Computed values

La6(NH2)2As5 (C2/m) by r²SCAN+D4 -> shear modulus 20 GPa, Young's modulus 52 GPa
Cu4Ge3O8(AsO4) (Pmm2, no. 25) by r²SCAN -> shear modulus 23 GPa, Young's modulus 58 GPa
SrCaNi2B2N2 (P4/nmm, no. 129) by r²SCAN+rVV10 -> shear modulus 70 GPa, Young's modulus 179 GPa
Cu31Zn6Ga14 (R3m, no. 160) by r²SCAN -> shear modulus 67 GPa, Young's modulus 173 GPa
GeV2O6 (P-1, no. 2) by r²SCAN+U -> shear modulus 70 GPa, Young's modulus 182 GPa
Y17Zr20N40 (R3m, no. 160) by r²SCAN -> shear modulus 119 GPa, Young's modulus 295 GPa
ordered Ge0.75Si0.25O2 (I-42m, no. 121) by r²SCAN -> shear modulus 45 GPa, Young's modulus 110 GPa
Fr3SbTe3 (C2/c, no. 15) by r²SCAN+D4 -> shear modulus 6 GPa, Young's modulus 16 GPa
CaB6 (Pm-3m, no. 221) by r²SCAN -> shear modulus 92.3 GPa, Young's modulus 231 GPa [experiment: Young's modulus 451.11 GPa (293 K)]
Th9In2As8 (R-3m) by r²SCAN -> shear modulus 48 GPa, Young's modulus 125 GPa
Hg2Zn3Sn5P10 (Fdd2, no. 43) by r²SCAN+rVV10 -> shear modulus 39 GPa, Young's modulus 98 GPa
TlIn2F7 (Cmmm) by r²SCAN+rVV10 -> shear modulus 34 GPa, Young's modulus 90 GPa
Li3Hf9Ni3Pd5PtAl3Sn6 (Cm) by r²SCAN -> shear modulus 74 GPa, Young's modulus 187 GPa
zeta-V2O5 by r²SCAN+rVV10 -> shear modulus 40 GPa, Young's modulus 101 GPa
double perovskite Sr2ZnWO6 (P21/c, no. 14) by r²SCAN+rVV10 -> shear modulus 61 GPa, Young's modulus 162 GPa
Cs4Fe5Ge4Si3O24 (P-1, no. 2) by r²SCAN+U -> shear modulus 15 GPa, Young's modulus 40 GPa